{"formula": "(101)-oriented alpha-cristobalite SiO₂ with 4.9 Q3 Si-OH surface sites per nm²", "case": "band of the Si-O stretch of OH bonded to Si (mixed with the motion of the slab's own bonds; bend of OH bonded to Si; the 2nd highest in wavenumber of 3 such; 2 modes per cell) at the reacting site after the step O-H* + Si(nPr)(OMe)3 → O-Si(OMe)3* + C3H8, lateral cell size 1.6 nm²", "xc": "PBEsol", "remark": "such values missed their lab check in r2SCAN+rVV10; the product may have lower forms", "intensity-weighted centroid of the harmonic frequencies [cm-1]": 950}